With PBEsol on r2SCAN geometries, we obtain for manganese at an interstitial site in tetragonal niobium nitride Nb₄N₃ (space group I4/mmm) (remark: not checked against measurements) a dissolution energy of Mn, referenced to bulk Mn of 3.89 eV.

With r2SCAN+rVV10 on rescaled rev-vdW-DF2 geometries, we obtain for outward hopping of O at the Si termination of NbSi₂(10-12) (1.0 O nm⁻², initial state: lowest-energy site 2.15–4.3 Å deep, final state: lowest-energy site ≤ 2.15 Å deep) (remark: not checked against measurements; a lower route may have been missed; not the effective barrier, as the route passes a lower minimum that would trap the atom) a transition-state energy relative to the initial state, excluding zero-point energy of 0.81 eV.

Calculations on a C atom (bonded to H, 2 C and Mg; one of 4 alike) of intact adsorbed MgCp2 on GaN(10-10) (clean surface) (adsorbed at an areal density of 1.01/nm²) with PBEsol ΔSCF on r2SCAN+rVV10 geometries (remark: not checked against measurements; partly dissociated, with a bond stretched by over 18%) yield a chemical shift of the C 1s binding energy against C with H, 2 C and Mg neighbours in magnesocene vapour of -0.32 eV.

Calculations on a Si vacancy with 3 N in place of 3 C beside it near the interface of SiO2 on the polar faces of 4H-SiC (distance from interface 1 3.2 Å, within 4H-SiC, (0001) Si-face in contact with SiO₂) with HSE06 (remark: one site in one model; this method missed its lab check) yield an E_t − E_v (0/-1), 4H-SiC of 1.45 eV.

Calculations on the aqueous conversion of [Mg(C6H6O7)(H2O)3] (octahedral, singlet, ligand bound by 1 alcohol OH and 2 carboxyl O, protonated at carboxyl O and coordinated alcohol O) to [Mg(C6H6O7)(H2O)5] (octahedral, singlet, ligand bound by 1 carboxyl O, protonated at alcohol O and carboxyl O) (balanced by liquid water; ligand, in any protonation state: citrate) with LC-ωPBE-D3(BJ)/SMD//B3LYP-D4 with no outer waters (remark: not checked against measurements) yield a standard ΔG at 25 °C of 41.7 kJ/mol.

With HSE06, we obtain for a gold-on-gallium substitution in zinc-blende gallium phosphide (space group F-43m) (charge-state-specific ground-state geometry) (remark: the spin is unsure; not checked against measurements) a relaxation volume in charge state 0 of 2.7 Å3, a min. slope of formation energy vs. (001) biaxial tensile strain across orientational variants of the defect, charge 0 of -56 meV/%, a max. slope of formation energy vs. (001) biaxial tensile strain across orientational variants of the defect, charge 0 of 3 meV/%, a dE_f/dε for uniaxial stress ∥ [110] (ε > 0 in tension, q = 0, min. over orientations) of -66 meV/% and a maximum ∂E_form/∂ε over orientations, uniaxial tension along [110] with lateral relaxation, charge state 0 of 12 meV/%.

Calculations on diamond(111), with one H on each top C atom, after replacing 13.7 H per nm² by F (in-plane supercell area: 0.88 nm2) with RPBE//r2SCAN+rVV10 (remark: r2SCAN+rVV10 missed its lab check on level shifts) yield a ΔE_vac vs. the unmodified surface (referenced to the potential deep in the slab) of 3.55 eV.

Calculations on the elementary step Ta(CH₃)₃Cl₂* → Ta(CH₃)₃Cl* + Cl* on the Cl-precovered (7.2 per nm²) Al-terminated Al₃Ta(110) surface (periodic surface cell of 1.4 square nanometres) with r2SCAN+rVV10//rev-vdW-DF2 (remark: the same calculation in rev-vdW-DF2 missed its lab check on clean surfaces' barriers; the layer has a lower arrangement that the search missed; the barrier may be far too high, as the path may not begin at the reactant's lowest pose; the surface itself rearranges; counts from the reactant's rearranged layer; may include a further rebuilding of the surface; only an estimate, as no saddle converged; it binds differently on the clean surface) yield a coverage-induced shift of the transition-state energy from its clean-surface value, both relative to the gas phase of 1.28 eV.

Calculations on a (111)-oriented SrZrO₃/BaZrO₃ perovskite superlattice (2:2 cation layers per repeat, no external stress) with PBEsol (remark: not checked against measurements) yield a formation energy relative to 0.5 perovskite SrZrO₃ + 0.5 perovskite BaZrO₃ of 47.3 meV per formula unit.

Calculations on a surface O atom (bonded to H and Hf, and to Sn of the adsorbate; level with the adsorbate-free surface's top heavy atom; one of 2 alike) beside reacted Sn(NMe2)4 (turned into C8H25N4Sn (with H from the slab, on Hf and O)) on (-111)-oriented monoclinic HfO₂ with a hydroxylated surface holding 2.3 terminal OH, 2.3 bridged OH and 2.3 H₂O per square nanometre (adsorbed at an areal density of 0.76/nm²) with r2SCAN+rVV10 (remark: other products may be lower) yield an O–H bond length of 0.96 Å, an O–Hf bond length of 2.19 Å and a bond length between surface O and adsorbate Sn of 2.11 Å.

With PBEsol, we obtain for a random distribution of interstitial nitrogen in cubic cobalt monosilicide (space group P2₁3) (concentration of 3.1 per 100 lattice sites, magnetic moments initialized parallel) a N(E_F) of 0.23 states/(eV atom).

With HSE06, we obtain for V_Si near the SiO₂/Si₀.₇₅Ge₀.₂₅(110) interface (Si₀.₇₅Ge₀.₂₅ pseudomorphic to Si) (at a depth of 6.5 Å in the Si₀.₇₅Ge₀.₂₅ from interface 2, with 2 Ge + 2 Si as nearest neighbors) (remark: one site in one model; the defect moves or rebonds away from this site) a total spin magnetic moment (q = -3) of 1 Bohr magnetons, a shortest Si-Ge internuclear distance across the vacancy with the defect in charge state -3 of 2.46 Å and a largest local magnetic moment by Hirshfeld analysis, on Ge, charge state -3 of 0.15 Bohr magnetons.

With binary-encounter-Bethe (BEB) theory on Hartree-Fock orbitals with an ωB97M-V threshold, we obtain for gaseous TeO3 (name: tellurium trioxide) (remark: this method missed its lab check) a maximum total ionisation cross section by electron impact of 7.19 Å².

Calculations on Ir on Al's site in wurtzite AlN (space group P63mc) (charge +1, spin 1/2, about C1 symmetry, nucleus: N with 3 Al at 1.87 to 1.92 Å and 1 Ir at 1.97 Å, 1.97 Å from the atom with the most spin) with HSE06 (remark: the sign means little, as η is near 1) yield a ¹⁴N quadrupole coupling constant e²qQ/h of 1.70 MHz and an EFG asymmetry (V_xx − V_yy)/V_zz of 0.95.

With r2SCAN+rVV10 on r2SCAN geometries, we obtain for interstitial Rh in borosilicate glass at 4 B : 15 Si (charge: +1, configurational average over supercells) (remark: not checked against measurements; the glass is a bond-switching model) a barrier for 10 Å migration out of its deepest site of 0.59 eV.

With rev-vdW-DF2, we obtain for AlF2 adsorbed on Al/Ru-terminated RuAl(110) a net Bader charge of the adsorbate of 0.28 e, an adsorption-induced work function shift Δφ for a surface area of 1.01 nm² per adsorbate of 0.69 eV and a highest harmonic vibrational frequency of the adsorbate of 816 1/cm.

With optB86b-vdW on r2SCAN geometries, we obtain for Ta impurity in orthorhombic molybdenum mononitride (space group Pnma) (chemical potentials bounded by the elemental phases or spontaneous vacancy formation, competing compounds not considered) (remark: not checked against measurements; the perfect host can distort, which makes this less sure; this route is in doubt) an equilibrium interstitial diffusion activation energy Q in the Mo-rich limit, measured from its lowest-energy site of 10.27 eV and an equilibrium interstitial diffusion activation energy Q in the N-rich limit, measured from its lowest-energy site of 11.34 eV.

Calculations on the hydrolysis of the Si-Si bond in Si(OH)₃-SiH₂F (a cluster model of silicon) in aqueous solution (microsolvated by 3 additional waters, in pure water, associative channel) with LC-ωPBE-D3(BJ)/SMD//B3LYP-D4 (remark: this method missed its lab check) yield a Gibbs free energy of the product complex relative to the separated reactants at 25 °C of -92.8 kJ/mol.

With r2SCAN, we obtain for single-layer TaOCl₂ with the NbOI₂-type structure (relaxed from a polar initial structure) (remark: the same calculation in r2SCAN+rVV10 missed its lab check; it has no polar well) a metal off-center displacement along the metal–oxygen chain axis of 0.000 Å.

With LAK with a full core hole on r2SCAN geometries, we obtain for an O atom (neighbours In at 2.07 Å (which has 5 O), In at 2.08 Å (5 O), In at 2.22 Å (6 O)) in In₂O₃ in the amorphous phase (pristine structure from quench run 7, 1 eV line broadening, absolute energy scale set by the measured peak of ZnO) (remark: such values missed their lab check; a learned potential made the glass) an oxygen K-edge XAS onset (0.25 Mb cross-section threshold) of 530.91 eV, an O K-edge absorption centroid position in the 528–548 eV window of 538.00 eV, a 1st peak energy in O K-XANES (of 2 peaks) of 532.8 eV and an absorption peak position E_peak at the O K edge (peak 2 of 2) of 537.1 eV.

Calculations on an isolated Co adatom on Ru(0001) with 25% Pt in the top layer with transition-state theory on RPBE with r2SCAN+rVV10's prefactor (remark: not checked against measurements; the added element's arrangement is assumed) yield a hop frequency per pathway in the easiest direction at 25 °C of 16000 s⁻¹, a hop frequency per pathway in the easiest direction at 100 °C of 710000 s⁻¹, a hop frequency per pathway in the easiest direction at 250 °C of 5.4e+07 s⁻¹ and a hop frequency per pathway in the easiest direction at 400 °C of 5.9e+08 s⁻¹.

With ωB97M-V//r2SCAN+rVV10, we obtain for the reaction GeH4(g) + Cl* → GeH3* + HCl(g) (exchange with a surface group; the two bonds swap partners) at a surface Ge atom on Cl-covered Ge(001)-2×1 (2.56 nm² simulation cell) (remark: not checked against measurements) an adsorption energy before reaction (negative if bound) of -0.16 eV, an overall reaction energy, from separated reactants to separated products of -0.06 eV, an E_rxn with the gaseous product still adsorbed, relative to the separated reactants of -0.21 eV and a desorption energy of the gaseous product of 0.15 eV.

With ωB97X-D3(BJ), we obtain for the transition state of the gas-phase oxidative addition Ru(acac)2(CO) + CH3CH2I → Ru(C2H5)(acac)2I(CO) (singlet path; acac: acetylacetonate) a magnitude of ν_imag of 259 1/cm and a net Hirshfeld charge on the first reactant moiety of 0.04 e.

With r2SCAN+rVV10, we obtain for Be+Hf co-substituted AlN in the zinc blende structure (cation site fractions: Be 25%, Hf 25%) (unstressed, disorder represented by a single Al₂₄Be₁₂Hf₁₂N₄₈ quasirandom cell) an effective coordination number of nitrogen of 3.8 and an average bond length of N of 1.908 Å.

With r2SCAN with half a core hole, we obtain for an O atom (neighbours Ga at 1.84 Å (which has 4 O), Ga at 1.85 Å (4 O), Ga at 2.00 Å (5 O)) in gallium zinc oxide (amorphous, 2 Ga per 1 Zn) (pristine structure from quench run 8, 1 eV line broadening, absolute energy scale set by the measured peak of ZnO) (remark: such values missed their lab check; a learned potential made the glass) an oxygen K-edge XAS onset (0.25 Mb cross-section threshold) of 532.95 eV, an O K-edge absorption centroid position in the 528–548 eV window of 539.36 eV, a 1st peak energy in O K-XANES (of 3 peaks) of 535.2 eV, an absorption peak position E_peak at the O K edge (peak 2 of 3) of 538.5 eV and an oxygen K-edge NEXAFS peak position (3rd peak out of 3) of 546.8 eV.

With r2SCAN on HSE06 geometries, we obtain for an iron-on-gallium substitution in β-gallium(III) oxide (space group C2/m) (charge -1, spin 2, on the Ga site with 6 O at a mean 2.00 Å, about Cs symmetry, nucleus: Ga with 4 O at 1.81 to 1.87 Å, 3.34 Å from the atom with the most spin, mean of 2 alike) an e²qQ/h for ⁶⁹Ga of 18.6 MHz and a net unpaired spin inside the atomic Voronoi polyhedron of 0.005 electrons.

With TASK, we obtain for N_O near the a-Al₂O₃/a-InGa₃Zn₂O₈ interface (z = 5.2 Å into a-Al₂O₃ (z = 0 at interface 1), bonding neighbors: 4 Al) (remark: one site in one model; includes a wider rearrangement of the stack; not converged with the cell's size; the same calculation in HSE06 missed its lab check) a disproportionation energy U_eff for 2 D^q → D^(q+1) + D^(q−1), q = +4 of -1.08 eV, a disproportionation energy U_eff for 2 D^q → D^(q+1) + D^(q−1), q = +3 of 0.99 eV, a disproportionation energy U_eff for 2 D^q → D^(q+1) + D^(q−1), q = +2 of -0.30 eV and a disproportionation energy U_eff for 2 D^q → D^(q+1) + D^(q−1), q = +1 of -0.17 eV.

With r2SCAN, we obtain for Ti on Mo's site next to interstitial H in 2H-MoS2 (space group P63/mmc) (2H polytype, at the measured lattice, charge -1, Cs symmetry, local vibrational mode: the highest of 3, mainly a stretch of S-H) (remark: the structure may be metastable in r2SCAN) a ν_anh(0→1) of the uncoupled mode of 2392 1/cm, an anharmonic first-overtone frequency of 4638 1/cm, an anharmonically corrected fundamental band position after H-to-D exchange of 1746 1/cm, a frequency ratio r = ω_H/ω_D including anharmonicity of 1.370 and an anharmonic frequency shift relative to the harmonic value of -5.5 %.

With PBEsol, we obtain for a (100) superlattice of anatase TiO2 and HfO2 (2 and 1 cation planes in turn, stress-free, space group Imma, the ideal anatase cell's axes, single domain at 0 K and fixed strain) (remark: the same calculation in r2SCAN+rVV10 missed its lab check; functionals give different space groups) an out-of-plane dielectric constant between fields of ±1 MV/cm of 51.5, an out-of-plane polarisation induced by a field of 1 MV/cm of 4.47 μC cm⁻² and an energy storage density (ESD) for a cross-plane field of 1 MV/cm of 2.20 J/cm³.

With PBE0-D3(BJ) on r2SCAN+rVV10 geometries, we obtain for one triplet O2 molecule in ZrSiO₄ glass (at one cell's bottleneck, in a ring of 2 Zr, 3 Si and 5 O atoms, centred 1.89 Å from the nearest atom of the undisturbed glass, closest contact O to O 2.21 Å) (remark: not checked against measurements; a learned potential made the glass; the search can miss sites where the gas takes an electron or reacts) a bottleneck energy of the easiest permeation path through the glass, relative to the permeant in vacuum of 2.51 eV and a bottleneck energy of the easiest diffusion path through the glass, relative to the most stable site of 2.17 eV.

With HSE06, we obtain for an osmium-on-zirconium substitution in monoclinic zirconium dioxide (charge 0, spin 1, about C1 symmetry, nucleus: O with 3 Zr at 2.07 to 2.15 Å, 2.81 Å from the atom with the most spin) a ¹⁷O A-tensor eigenvalue of smallest magnitude of -5.33 MHz, an oxygen-17 hyperfine interaction tensor eigenvalue with the middle absolute value of -5.40 MHz, a ¹⁷O HFC principal value A_ii (greatest in magnitude) of -11.8 MHz and a core-polarization contribution to the ¹⁷O isotropic hyperfine coupling constant of 1.42 MHz.

Calculations on the metal atom (of those within 4 Å) whose 1s level changes most at an O vacancy (charge +2) in amorphous In-Ga oxide (In:Ga = 2:1) with HSE06 ΔSCF on r2SCAN geometries (remark: not checked against measurements; a learned potential made the glass; without the cell's charged background, about 0.2 eV higher per unit of positive charge; some sites include a lasting rearrangement of the glass) yield an In 3d XPS binding-energy shift from the element's average in the defect-free film (mean over 21 In-occupied sites) of 0.30 eV, an In 3d CLS (min. of 21 In sites, site BE minus average In BE in the defect-free film) of -0.69 eV, a shift in In 3d core-electron binding energy (ΔCEBE) from the In average of the film without defects, maximum of 21 indium sites of 0.82 eV, an avg. ΔBE(In 3d) (4 sites bonded to 4 O, vs. mean In BE of the defect-free film) of 0.62 eV, an avg. ΔBE(In 3d) (12 sites bonded to 5 O, vs. mean In BE of the defect-free film) of 0.38 eV and an avg. ΔBE(In 3d) (5 sites bonded to 6 O, vs. mean In BE of the defect-free film) of -0.16 eV.